DFT results

With r²SCAN, we obtain for GaLuO3 (P2/m) an electron effective mass m* of 0.44 m0.
With TASK, we obtain for Se (C2221) (-2% uniaxial strain along [010]) (remark: doubtful) an electron effective mass m* of 0.76 m0.
With rev-vdW-DF2, we obtain for triclinic PbCd₃Se₂S₂ (No. 1) (P1 ordering, 68% unlike pairs) a directionally averaged hole effective mass (harmonic mean) of 0.786 m0.
Calculations on scheelite-type zirconium orthosilicate (at 4 GPa) with HSE yield an onset of the high-absorption region (α ≥ 10/μm) of 6.317 eV, an optical reflectance for 589 nm light of 10.29 %, a refractive index at 589 nm of 1.945, an extinction coefficient at 589 nm of 0.000, a refractive index at 193 nm of 2.429 and an extinction coefficient at 193 nm of 0.228. In the lab, ZrSiO4 (zircon) at ambient pressure shows a refractive index of 1.923 (at 589 nm, birefringent).
Calculations on HfV3Co4Si4 (Pm) with GGA-PBEsol yield a density of states N(E) averaged over approximately EF ± 0.4 eV of 0.776 states/eV per atom.
Calculations on monoclinic ZrTa₆C₇ (No. 12) with PET-MAD-S 1.6 (machine-learned potential) yield a bulk modulus B of 252 GPa.
With AM05, we obtain for LiLaSe2 (R-3m) an electron effective mass m* of 0.46 m0.
With r2SCAN0, we obtain for CuNbS3 (R-3) an onset of the high-absorption region (α ≥ 10/μm) of 1.848 eV, an optical reflectance for 589 nm light of 53.58 %, a refractive index at 589 nm of 5.984, an extinction coefficient at 589 nm of 1.671, a refractive index at 193 nm of 1.949 and an extinction coefficient at 193 nm of 1.785.
Calculations on 3R-molybdenum diselenide (+2% strain along the [0001] axis, no transverse cell relaxation) with r2SCAN+D3(BJ) yield a directionally averaged hole effective mass (harmonic mean) of 0.960 m0, an elastic strain energy of 0.858 meV/atom and a uniaxial stress σ (positive in tension) of 0.811 GPa. In experiments on MoSe2 (phase not stated), the hole mass is 0.75 m_e (monolayer, spin-resolved, heavier of two spin-split valence bands).
With LDA (VWN), we obtain for trigonal Hf₂NbSe₂Te₄ (No. 156) (biaxially strained by +4.5% in the (0001) plane) a density of states N(E) averaged over approximately EF ± 0.2 eV of 0.448 states/eV per atom.
Calculations on tetragonal ScCu₂Co (No. 123) (lattice fixed to that of ScIr₂Co) with vdW-DF2 yield a density of states N(E) averaged over approximately EF ± 0.2 eV of 0.439 states/eV per atom, an average Fermi velocity of 3.458 10⁵ m/s and a largest local magnetic moment (spin contribution) of 0.000 Bohr magnetons.
Calculations on monoclinic Ca₂LaYIn₄Si₄ (No. 12) with r²SCAN yield a formation energy per atom of -0.42 eV/atom.
With rSCAN, we obtain for cubic Pd₃In (No. 221) (under biaxial strain of +3.6% in the (110) plane, other dimensions fixed) a density of states N(E) averaged over approximately EF ± 0.2 eV of 0.792 states/eV per atom, an average Fermi velocity of 3.520 10⁵ m/s, an elastic strain energy of 41.28 meV/atom and an average of the two in-plane principal stresses (tension taken as positive) of 10.40 GPa.
Calculations on In4GaN4As (I-4m2) with GGA-PBEsol yield a lowest Γ-point phonon frequency excluding acoustic modes (imaginary reported as negative) of 36.37 cm⁻¹.
Calculations on triclinic C₁₀H₁₅N₃O₈ (No. 1) with HSE06+D3 yield a calculated direct gap Eg,dir of 5.935 eV.
Calculations on monoclinic Cd₂Zr₃O₈ (No. 12) (under biaxial strain of +1.5% in the (010) plane, other dimensions fixed) with r²SCAN yield an elastic strain energy of 4.948 meV/atom and an average of the two in-plane principal stresses (tension taken as positive) of 3.914 GPa.
Calculations on monoclinic PdPt₂Ni₄ (No. 12) with HSE yield a net magnetization of 0.63 μB per atom.
Calculations on rhombohedral Co₆Al (No. 148) (at 6 GPa) with MS0 yield a net magnetization of 1.50 μB per atom.
With PBEsol+DMFT, we obtain for tetragonal MnIr₄CuAl₂ (No. 123) a largest screened d-shell local moment in the paramagnetic phase of 3.569 Bohr magnetons and a largest unscreened (instantaneous) d-shell local moment of 3.741 Bohr magnetons.
Calculations on tetragonal Li₂MgSiS₄ (No. 82) (biaxially strained by +2% in the (001) plane) with HSE yield a calculated direct gap Eg,dir of 4.657 eV, an elastic strain energy of 1.937 meV/atom and an average of the two in-plane principal stresses (tension taken as positive) of 0.773 GPa.
Calculations on tetragonal AgAl₂Se₄ (No. 111) with DFT-LDA yield a formation energy per atom of -0.59 eV/atom.
Calculations on Sc3As2Se (P-3m1) with r²SCAN yield a volume per atom of 20.6 Å³/atom.
Calculations on tetragonal SrEuAu₄Sn₄ (No. 99) with GGA-PBEsol (remark: doubtful: the k-mesh, or the interpolation on it, may be too coarse) yield a density of states N(E) averaged over approximately EF ± 0.2 eV of 0.902 states/eV per atom.
Calculations on IrGe (Pnma) with HSE12 yield a density of states N(E) averaged over approximately EF ± 0.2 eV of 0.372 states/eV per atom.
With r²SCAN, we obtain for Ti3Pt2NiSi3 (Imm2) a volume per atom of 16.0 Å³/atom.
Calculations on monoclinic Ca₂LaInS₄ (No. 10) (biaxially strained by -2.4% in the (001) plane) with SCAN+rVV10 yield a volume per atom of 24.7 Å³/atom.
With GGA-PBEsol, we obtain for BaAg2Ge2 (I4/mmm) (+2.4% uniaxial strain along [100]) a calculated band gap of 0.00 eV.
Calculations on La3RuSn (Pm-3m) (at 4 GPa) with LDA (VWN) yield a density of states N(E) averaged over approximately EF ± 0.2 eV of 0.578 states/eV per atom.
Calculations on cubic MgNi₂Ga (No. 225) with DFT-LDA yield a density of states N(E) averaged over approximately EF ± 0.4 eV of 0.571 states/eV per atom.
With GGA-PBEsol, we obtain for hexagonal Zr₃MnAl₃Si₂ (No. 189) a volume per atom of 16.3 Å³/atom.
With MACE-MPA-0 (machine-learned potential), we obtain for cubic WCd₁₂ (No. 204) (remark: without LO-TO splitting) a highest optical phonon frequency at Γ of 129 cm⁻¹.
Calculations on orthorhombic WCu₆Al₅ (No. 65) with r2SCAN+rVV10+SOC yield a volume per atom of 13.1 Å³/atom.